| formula | system | functional | smallest bond length d(N–Al) [Å] | largest bonded N–Al distance [Å] |
|---|---|---|---|---|
| AlN(10-10) surface with every topmost Al capped by one NH₂ and every topmost N by one H | surface N atom (bonded to 4 Al; 2.7 Å below the surface's top heavy atom; one of 6 alike) | r2SCAN+rVV10 | 1.88 | 1.90 |